DFT results

Formula  Symmetry  Case  Functional  Remark  E_f [eV]
MnMoO4  P2/c  neutral Mo vacancy, 24-atom cell, from the pure elements  r²SCAN  not the ground state  4.20
Si3C  #156  neutral silicon vacancy defect (site 8 of 9), 36-atom cell, C-rich  r²SCAN  doubtful: it includes the strain energy of another functional's geometry  0.28
GeSiCSn  R3m  neutral Sn-on-Ge antisite, under -2% of biaxial strain in the (0001) plane (on the ordered crystal's own axes), 28-atom cell, from the pure elements  GGA-PBE  -  1.11
W2MoS5Se  -  neutral sulfur vacancy defect (site 3 of 5) in a sheet, 27-atom cell, from the pure elements  r²SCAN+D3(BJ)  -  3.24